DFT results

crystal	space group	system	theory	remark	result
ordered CdSe0.25S0.75	R3m	Va_S center, 3a site at (0, 0, 0.56)	r²SCAN+rVV10 with HSE06 band edges	further charges may be stable	transition level (0/2+) above Ev 0.84 eV; transition level (0/2+) below Ec 0.87 eV
KBi4F13	I-4	K_Bi center	r²SCAN with HSE06 band edges	further charges may be stable	no. of unpaired electrons for defect charge -1 1; no. of unpaired electrons for defect charge -2 0.00